crystal & space group & system & method & result \\
\hline
Ge2BiGaTe5 & R3m, #160 & Al on the Ge site (site 1 of 2), 12.5% Al substitution & rVV10 & mean density of states in a window of roughly ±0.4 eV centred on E_F 0.364 states/eV per atom \\
Au2FeCoF12 & P-1 & - & HSE06 & magnetic moment 0.56 Bohr magnetons per atom \\